Calculated properties

the gas-phase dissociation AlH(vinyl) → AlH + C2H3 by B2GP-PLYP-D3(BJ)//ωB97X-D3(BJ) (remark: not checked against measurements) → D_0 2.38 eV
gas-phase dissociation BCl2(OiPr) → BCl2 + OiPr by r2SCAN-D4//ωB97X-D3(BJ) (remark: not checked against measurements) → D_0 5.54 eV
the gas-phase dissociation CH2=CHCN → CHCHCN + H, parent molecule: acrylonitrile by B2GP-PLYP-D3(BJ)//ωB97X-D3(BJ) (remark: not checked against measurements) → D_0 4.79 eV
the gas-phase dissociation Hf(OMe)4(AsH3) → Hf(OMe)3(AsH3) + OCH3 by PBE0-D3(BJ)//ωB97X-D3(BJ) (remark: not checked against measurements) → D_0 4.79 eV
the gas-phase dissociation TiCp → Ti + Cp by B2GP-PLYP-D3(BJ)//ωB97X-D3(BJ) (remark: not checked against measurements; a ground state's spin is unsure) → D_0 3.50 eV
Si(NH3) → Si + NH3 (gas phase) by ωB97M-V//ωB97X-D3(BJ) (remark: not checked against measurements) → D_0 0.90 eV
the gas-phase dissociation TiCp(OH)2 → TiCp(OH) + OH by B2GP-PLYP-D3(BJ)//ωB97X-D3(BJ) (remark: not checked against measurements) → D_0 4.86 eV
the gas-phase dissociation TaHF → TaH + F by r2SCAN-D4//ωB97X-D3(BJ) (remark: not checked against measurements; includes a large, rough spin-orbit shift; a ground state's spin is unsure) → D_0 6.52 eV